First-principles data

| Formula | Space group | Method | Result |
|---|---|---|---|
| hexagonal B4MgV | P6/mmm, #191 | r2SCAN | field gradient Vzz (Mg) 0.11 ×10²¹ V/m²; field gradient's asymmetry (Mg) 0.66; quadrupole coupling size (Mg) 0.525 MHz; highest NQR line (Mg) 0.147 MHz; field gradient Vzz (V) -1.71 ×10²¹ V/m²; field gradient's asymmetry (V) 0.54 |
| orthorhombic KNiPu2S4 | Cmcm, #63 | r2SCAN | field gradient Vzz (K) -0.64 ×10²¹ V/m²; field gradient's asymmetry (K) 0.12; quadrupole coupling size (K) 0.938 MHz; highest NQR line (K) 0.470 MHz; field gradient Vzz (Ni) -5.09 ×10²¹ V/m²; field gradient's asymmetry (Ni) 0.85 |
| orthorhombic Nb3Ru2V | Cmmm, #65 | r2SCAN | field gradient Vzz (V) -3.67 ×10²¹ V/m²; field gradient's asymmetry (V) 0.08; quadrupole coupling size (V) 4.62 MHz; highest NQR line (V) 0.989 MHz; field gradient Vzz (Ru) 3.42 ×10²¹ V/m²; field gradient's asymmetry (Ru) 0.01 |
| cubic Ca3GaMg | Pm-3m, #221 | r2SCAN | field gradient Vzz (Mg) -1.13 ×10²¹ V/m²; field gradient's asymmetry (Mg) 0.00; quadrupole coupling size (Mg) 5.45 MHz; highest NQR line (Mg) 1.64 MHz; field gradient Vzz (Ga) -8.69 ×10²¹ V/m²; field gradient's asymmetry (Ga) 0.00 |